Computed values

According to r2SCAN+D3(BJ)-ATM, the (010) facet of AgAuCa<sub>4</sub>N<sub>2</sub> [Amm2, no. 38] (7.0 Å slab) has an electron affinity of 3.09 eV. At the SCAN+rVV10 level, the (11-20) facet of CuMgP [P6<sub>3</sub>mc, no. 186] (11.8 Å slab) shows an electron affinity of 2.95 eV. According to TASK, a two-dimensional crystal of Cl<sub>2</sub>Sn [C2/m, no. 12] (thickness 1 layer) has an electron affinity of 3.03 eV. According to DFT (r2SCAN), the (100) surface of Ga5N2P3 [Imm2] (3.6 Å film) has an electron affinity of 3.46 eV. At the TASK level, the (10-10) surface of NaSrBi [P-62m] (14.4 Å film) shows an electron affinity of 1.03 eV. At the hybrid DFT (HSE06) level, the (11-20) facet of CdMg<sub>2</sub>Se<sub>4</sub>Zn [P3m1, no. 156] (10.4 Å slab) shows an electron affinity of 3.50 eV. At the DFT (r2SCAN) level, the (110) facet of CuO<sub>6</sub>V<sub>2</sub> [P-1, no. 2] (6.4 Å slab) shows an electron affinity of 6.41 eV. At the rev-vdW-DF2 level, a two-dimensional crystal of AlSe [P6<sub>3</sub>mc, no. 186] (4-layer-thick film) shows an electron affinity of 4.24 eV. According to PBEsol+D3(BJ), a (010)-oriented film of La<sub>2</sub>OS<sub>2</sub> (thickness ≈ 8 Å, indices referred to the ordered cell, Te substituted for the outermost S) has an electron affinity of 3.79 eV. According to HSE03, a two-dimensional crystal of S<sub>4</sub>Se<sub>2</sub>TiZr<sub>2</sub> [Cm, no. 8] (thickness 1 layer) (remark: doubtful) has an electron affinity of 5.25 eV. At the EV93 level, the (101) facet of AuGaSe<sub>2</sub> [P4<sub>2</sub>/m, no. 84] (13.2 Å slab) shows an electron affinity of 3.32 eV. According to DFT (r2SCAN), the (010) surface of HgZnS2 [Cm] (7.9 Å film) has an electron affinity of 4.36 eV. According to hybrid DFT (HSE06), the (010) facet of GaInS<sub>2</sub> [P2<sub>1</sub>/m, no. 11] (5.5 Å slab) has an electron affinity of 3.15 eV. According to HISS+SOC, the (010) facet of BiPSr<sub>2</sub>Zn [P2<sub>1</sub>/m, no. 11] (4.5 Å slab) has an electron affinity of 2.71 eV. According to DFT (r2SCAN), the (11-20) surface of MgCd3SeTe3 [P3m1] (6.8 Å film) has an electron affinity of 3.54 eV. At the BEEF-vdW level, the (110) surface of SnSi3C2Ge2 [Fmm2] (12.3 Å film) shows an electron affinity of 4.59 eV.